r2SCAN+U run on Sr2NbVO6 in I4/m finished: mean Sr Bader volume = 15.7 Å3, mean Nb Bader volume = 8.7 Å3, mean V Bader volume = 7.6 Å3, mean O Bader volume = 12.7 Å3
hybrid DFT (HSE06) run on LaPaV2O8 in I-4 finished: computed Eg (direct) = 1.58 eV, computed energy gap including spin-orbit interaction = 1.53 eV
r2SCAN+U shifted to the HSE06 gap run on Rb4Fe2O5 in C2/c finished: energy at which direct absorption first reaches 1 per micrometre = 4.04 eV, computed absorption onset energy minus bandgap = 0.20 eV, energy at which direct absorption first reaches 10 per micrometre = 4.25 eV, direct absorption coefficient at 589 nm = 0.00 per μm, ideal solar cell efficiency for a 0.5 μm thick absorber with direct absorption only = 0.0 %
r2SCAN+rVV10 run on BaYSe2 in R3m finished: unscreened free-carrier plasma energy ħω_p = 3.37 eV, minimum unscreened plasma energy over polarizations = 2.48 eV, energy of the lowest plasmon mode = 1.79 eV, onset of interband transitions = 0.47 eV, width of the transparency window above the plasmon = 0.00 eV, total solar absorptance of an opaque surface = 65 %
DFT (r2SCAN) run on NbWMn4 in P-3m1 finished: nearest-neighbour Mn–Mn distance = 2.39 Å, shortest W–Mn distance = 2.82 Å, shortest Nb–Mn distance = 2.85 Å
r2SCAN+rVV10 shifted to the HSE06 gap run on Na2H2P2O7·6H2O in C2/c finished: RI (long-wavelength limit) = 1.48, electronic dielectric constant = 2.20, n(589 nm) = 1.49, optical birefringence (λ → ∞) = 0.015, optical birefringence at 589 nm = 0.015, V-number = 87; vs lab value: Na2H2P2O7(H2O)6 (monoclinic): refractive index 1.4645 (single listed value)
DFT (r2SCAN) run on Tb6Al3Si in I4/mcm finished: ΔEf = -0.5 eV atom⁻¹
DFT (r2SCAN) run on IrSn in P6/mmm finished: D(EF) = 0.26 per eV per atom
DFT (r2SCAN) run on lanthanum silver oxysulfide in P4bm finished: energy offset between the first and second valence bands = 0.00 eV
r2SCAN+rVV10 run on Ba3BiO3Cl3 in Pnma finished: 5p orbital population per Ba atom (occupied states) = 5.9, Ba 5p-band center vs. VBM (occupied states) = -10.54 eV, 6s orbital population per Bi atom (occupied states) = 1.5, Bi 6s-band center vs. VBM (occupied states) = -7.56 eV, 6p orbital population per Bi atom (occupied states) = 1.6, Bi 6p-band center vs. VBM (occupied states) = -2.22 eV
DFT (r2SCAN) run on BaPdPtSn2 in I-4m2 finished: interband contribution to ε2 at 3 eV = 8.1, interband contribution to ε2 at 5 eV = 7.1
DFT (r2SCAN) run on ZrCuAs2 in P4/nmm finished: avg. Im ε_inter for λ from 800 to 2500 nm = 27